Simulation summary

We ran r2SCAN on a (001)-oriented orthorhombic Nb₂W surface (Fmmm) and found that its E_vac − EF is 4.53 eV. We ran LDA on a (021)-oriented orthorhombic Ba₃O surface (Cmme) and found that its E_vac − EF is 2.45 eV. We ran r2SCAN on the (10-12) surface of Ti9C2N4 (P-3c1) and found that its E_vac − EF is 3.13 eV. When a (131)-oriented orthorhombic Fe₅Co surface (Cmmm) is calculated with r2SCAN, the E_vac − EF is 4.92 eV. When the (105) surface of Sc5Sb4Se (Immm) is calculated with r2SCAN, the E_vac − EF is 3.94 eV. When the (111) surface of ThNbGe2 (Pnma) is calculated with r2SCAN+rVV10, the E_vac − EF is 3.44 eV. We ran r2SCAN on the (100) surface of Hf3CuGa3 (C2/m) and found that its E_vac − EF is 3.79 eV. We ran PBEsol on a (111)-oriented MnP-type PdGe surface and found that its E_vac − EF is 4.67 eV. We ran r2SCAN+rVV10 on a (001)-oriented orthorhombic ErFeRu surface (Imma) and found that its E_vac − EF is 3.54 eV. We ran r2SCAN on a (101)-oriented monoclinic Sc₂Ti₂N₃ surface (C2/m) and found that its E_vac − EF is 2.76 eV. When the (107) surface of Fe5Ni2 (I4/mmm) is calculated with r2SCAN, the E_vac − EF is 4.85 eV. We ran r2SCAN on a (112̄0)-oriented rhombohedral Sc₃Ni₂ surface (R3̄) (no spin) and found that its E_vac − EF is 3.07 eV. When a (001)-oriented orthorhombic Ca₂AuN surface (Cmcm) is calculated with r2SCAN+rVV10, the E_vac − EF is 3.16 eV. When a (110)-oriented tetragonal Pr₂InGe₂ surface (P4/mbm) is calculated with r2SCAN, the E_vac − EF is 3.35 eV. When the (101) surface of Ho2Ir2Zn (Immm) is calculated with r2SCAN, the E_vac − EF is 3.14 eV. We ran r2SCAN on a (110)-oriented tetragonal CaSc₄Au₅ surface (P4/mmm) and found that its E_vac − EF is 3.49 eV. When a (210)-oriented cubic Ta₃Rh surface (Pm3̄n) is calculated with r2SCAN, the E_vac − EF is 4.24 eV. When a (112)-oriented tetragonal Rh₂Si surface (I4/mcm) is calculated with r2SCAN, the E_vac − EF is 4.97 eV. We ran r2SCAN on a (111̄)-oriented monoclinic Mg₂Ag₅Ga₃ surface (C2/c) and found that its E_vac − EF is 4.19 eV. When a (101)-oriented orthorhombic ThBi₂ surface (Pnma) is calculated with r2SCAN, the E_vac − EF is 3.56 eV. When a (111)-oriented triclinic Sr₂FeIrO₆ surface (P1̄) is calculated with r2SCAN, the E_vac − EF is 3.50 eV. We ran r2SCAN on a (110)-oriented cubic V₂MoRe surface (Fm3̄m) and found that its E_vac − EF is 4.70 eV. We ran r2SCAN on a (011)-oriented monoclinic Ce₂Ru₃Ir₃B₄ surface (P2/m) and found that its E_vac − EF is 3.62 eV. We ran r2SCAN+rVV10 on a (101)-oriented monoclinic TiTe₃ surface (P2₁/m) and found that its E_vac − EF is 4.65 eV. We ran r2SCAN on a (101̄2)-oriented trigonal Mg₂TiIr₃ surface (P3̄m1) and found that its E_vac − EF is 4.57 eV. We ran r2SCAN+rVV10 on a (0001)-oriented 1T-ZrTe₂ surface and found that its E_vac − EF is 5.05 eV. We ran r2SCAN on a (103)-oriented orthorhombic Sc₃Bi₂S surface (Immm) and found that its E_vac − EF is 3.75 eV. When a (121)-oriented tetragonal MnIr₄ surface (I4/m) is calculated with r2SCAN, the E_vac − EF is 5.20 eV. We ran r2SCAN on a (111)-oriented tetragonal Li₂Ag₆Al surface (P4₂/mnm) and found that its E_vac − EF is 3.49 eV. When a (0001)-oriented rhombohedral Y₄SeS₂ surface (R3̄m) is calculated with r2SCAN, the E_vac − EF is 3.48 eV. We ran r2SCAN on the (01-18) surface of CaHf3N4 (R-3m) and found that its E_vac − EF is 1.78 eV. When the (102) surface of KCu4Se3 (P4/mmm) is calculated with r2SCAN, the E_vac − EF is 4.57 eV.